Computed values

Within LDA, a (110)-oriented surface of intermetallic FePdNi₄ (C2/m, No. 12) (thickness t = 6.4 Å) (remark: doubtful: it includes the strain energy of another functional's geometry) is found to have a specific surface energy of 3.09 J/m^2.
vanadium gallium carbide (V₃GaC) (Cmcm, No. 63) was studied in r2SCAN, where its cell length a equals 2.975 Å, its b lattice parameter equals 10.17 Å, its lattice constant c equals 7.943 Å, its volumetric mass density equals 6.481 g cm⁻³, its average nearest-neighbor distance ⟨d_NN⟩ equals 2.123 Å and its average distance from C to its 6 nearest neighbors equals 2.014 Å.
lithium osmium oxide (Li₃OsO₄) (C2/m, No. 12) was studied in r2SCAN (remark: not the ground state), where its density of states within about 0.2 eV of the Fermi energy equals 0.251 states/eV per atom, its degree of spin polarisation around E_F equals 69.51 % and its highest spin moment of any atom equals 1.222 μ_B.
A neutral Fr vacancy defect in francium rubidium silver antimonide (FrRb₂Ag₃Sb₂) (R3̄m, No. 166) (periodic cell with 32 atoms) was studied in r2SCAN (remark: doubtful), where its total spin moment m_s of the cell equals 0.971 μ_B.
A P-for-O substitution in alpha-PbO2-type germanium dioxide (1/16 substitution) was studied in r2SCAN, where its substitutional energy equals 7.26 eV.
Within PBEsol, N substituting for O (next to 2 Cu) in Ba2CuO3 (Immm) (1 in 15) is found to have a substitutional energy of 4.15 eV.
Within SevenNet-l3i5 (machine-learned potential), a La-for-Hf substitution (site 3 of 3) in ordered Hf₀.₇₅Ti₀.₂₅O₂ (Pm, No. 6) (1/12 substitution) is found to have a substitutional energy of 1.30 eV.
Within HSE12s, a (112̄0)-oriented surface of ZnIn₄P₄S (R3m, No. 160) (thickness t = 8.2 Å) is found to have an electron affinity of 3.74 eV.
magnesium silver aluminum sulfide (Mg₂AgAlS₄) (I4̄2m, No. 121) was studied in LDA (remark: doubtful: it includes the strain energy of another functional's geometry), where its enthalpy of formation equals -1.17 eV/atom.
Within HSE06, CdZnSeTe (I212121) is found to have a cell length a of 6.110 Å, a b lattice parameter of 6.111 Å and a lattice constant c of 24.74 Å.
A (0001)-oriented surface of scandium iridium silicide (Sc₄Ir₂Si) (R3̄m, No. 166) (thickness t = 14.6 Å) was studied in r2SCAN, where its work function equals 2.61 eV.
Within r2SCAN, a Bi-for-Ge substitution in CaB₂GeO₆ (R3̄, No. 148) (1/4 substitution) is found to have a total spin moment m_s of the cell of 1 μ_B and a highest spin moment of any atom of 0.171 μ_B.
A neutral As vacancy defect in palladium gallium arsenide (Pd₇GaAs₂) (I4/mmm, No. 139) (30-site supercell, all Δμ = 0 relative to the elemental phases) was studied in PET-OMat-S (machine-learned potential), where its defect formation energy equals 1.92 eV.
A neutral Pd vacancy defect (6-fold site) in Pd₇ZnAs₂Te₂ (I4/mmm, No. 139) (24-site supercell, all Δμ = 0 relative to the elemental phases) was studied in HSE06 (remark: doubtful: it includes the strain energy of another functional's geometry), where its defect formation energy equals 2.19 eV.
potassium sodium palladium selenide (KNaPdSe₂) (Cmc2₁, No. 36) was studied in BEEF-vdW, where its hole effective mass (harmonic mean over directions) equals 1.741 m₀.
vanadium molybdenum silicide (V₂MoSi) (Ama2, No. 40) was studied in PBEsol, where its density of states within about 0.2 eV of the Fermi energy equals 0.753 states/eV per atom, its G_H equals 130.1 GPa, its modulus of elasticity (Hill average) equals 328.8 GPa, its ν_H equals 0.263, its v_L (polycrystal) equals 7.530 km s⁻¹ and its v_t (polycrystal) equals 4.269 km s⁻¹.
A (112̄0)-oriented surface of samarium copper silicide (SmCuSi) (P6₃/mmc, No. 194) (thickness t = 4.1 Å) was studied in PBEsol, where its work function equals 3.60 eV.
Within SevenNet-l3i5 (machine-learned potential), ordered Mn₈Si₀.₅Ge₀.₅ (C2/m, No. 12) is found to have a v_t (polycrystal) of 2.823 km s⁻¹ and an elastic Debye temperature θ_D of 423.8 K.
Within MACE-MPA-0 (machine-learned potential), intermetallic LaHfAu₂Ga₂ (P6̄m2, No. 187) is found to have an enthalpy of formation of -0.66 eV/atom.
Within PBEsol, a Mn-for-Cr substitution in intermetallic CrNi₆Sn (P4/mmm, No. 123) (1/4 substitution) is found to have a density of states within about 0.4 eV of the Fermi energy of 1.020 states/eV per atom, a degree of spin polarisation around E_F of 33.83 %, a total spin moment m_s of the cell of 8.624 μ_B and a highest spin moment of any atom of 3.203 μ_B.
A neutral Sr vacancy defect (16-fold site) in intermetallic SrZnGa (Imm2, No. 44) (periodic cell with 24 atoms) was studied in HSE06, where its density of states within about 0.4 eV of the Fermi energy equals 0.320 states/eV per atom.
A (010)-oriented surface of MgCd₃S₃Se (Cm, No. 8) (thickness t = 4.1 Å) was studied in HSE06, where its calculated E_g equals 3.34 eV.
Within PET-OMat-S+D3(BJ) (machine-learned potential), Al substituting for Cd in PbCdI4 (C2/m) (1 in 6) is found to have a substitutional energy of 0.36 eV.
A (100)-oriented surface of BeZnGe₂As₄ (I4̄2m, No. 121) (thickness t = 5.5 Å) was studied in PBEsol, where its specific surface energy equals 0.89 J/m^2.